Formula	Case	Method	Remark	Result
clean Si(111)-2×2 adatom surface	neutral Bi atom on Si's site, 1.54 nm² cell	r2SCAN+rVV10	the reference's carrier lies at the surface, so it depends on that one's depth	mean length of the Bi atom's bonds to the host (in an adatom's place) 2.86 Å; mean length of the Bi atom's bonds to the host (in the top atomic layer (a site that bears an adatom)) 2.79 Å; average length of the Bi–host bonds at a top-layer threefold site 2.66 Å; average bond distance ⟨r⟩ to the surrounding host atoms for Bi in the second atomic plane 2.68 Å; mean Bi–host bond distance with Bi in the 3rd atomic layer 2.66 Å; d_avg of the Bi–host bonds with Bi in atomic layer 6 2.63 Å
clean AlAs(110)	neutral Bi atom on As's site, 1.36 nm² cell	r2SCAN+rVV10	-	average bismuth–host bond length in the first atomic layer of the surface 2.71 Å; average bond distance ⟨r⟩ to the surrounding host atoms for Bi in the second atomic plane 2.67 Å; mean Bi–host bond distance with Bi in the 3rd atomic layer 2.67 Å; mean length of the Bi atom's bonds to the host in the fourth atomic layer 2.65 Å; d_avg of the Bi–host bonds with Bi in atomic layer 6 2.64 Å